Computed values

Formula, Symmetry, Method, Remark, Result
Ba2TiO4 (10-1) (P21/c) covered by Si (110) (Fd-3m), -, r2SCAN+rVV10 with HSE06 band edges, -, valence band step from Ba2TiO4 to Si 3.57 eV; conduction band step from Ba2TiO4 to Si -1.08 eV
film of Sr2Si (100) (Pnma) on YFeO3 (110) (Pnma), -, r2SCAN+rVV10, -, work of separation (WoS) 1.89 J/m^2; shortest interfacial contact distance 2.32 Å; interface dipole -0.901 eV
Fm-3m Mg2Ge(111) on Fm-3m Li2S(111), -, r2SCAN+rVV10 with HSE06 band edges, -, valence band step from Li2S to Mg2Ge 2.78 eV; conduction band step from Li2S to Mg2Ge -1.12 eV
film of LuS (100) (Fm-3m) on Nb2C (011) (Pnma), -, r2SCAN+rVV10, -, work of separation (WoS) 2.19 J/m^2; shortest interfacial contact distance 2.35 Å; ΔΦ (LuS relative to Nb2C) -1.48 eV
In0.4375Ga0.5625As/In0.4375Al0.4375Ga0.125As on InP(001), -, HSE06 with spin–orbit coupling, -, conduction band step from In0.4375Ga0.5625As to In0.4375Al0.4375Ga0.125As 0.429 eV; valence band step from In0.4375Al0.4375Ga0.125As to In0.4375Ga0.5625As 0.236 eV; calculated band gap Eg of In0.4375Ga0.5625As 0.627 eV; calculated band gap Eg of In0.4375Al0.4375Ga0.125As 1.29 eV
film of Si2N2O (010) (Cmc21) on WSe2 (0001) (P63/mmc), -, r2SCAN+rVV10, -, work of separation (WoS) 0.282 J/m^2; shortest interfacial contact distance 3.14 Å; interface dipole 0.256 eV
film of WSi2 (110) (I4/mmm) on InSe (0001) (R3m), -, r2SCAN+rVV10, this method failed a lab check: work of separation, work of separation (WoS) 0.653 J/m^2
BaCdAsF, "P4/nmm, no. 129", "r2SCAN+rVV10, without spin-orbit coupling, averaged at 300 K, over all directions", -, mean hole effective mass mh* 0.55 m_0